Calculated properties

With CAM-B3LYP, we obtain for hexagonal cerium(III) oxide (r2SCAN+U relaxed structure) a theoretical bandgap of 6.39 eV. In the lab, Ce2O3 (P-3m1) shows a band gap of 2.4 eV.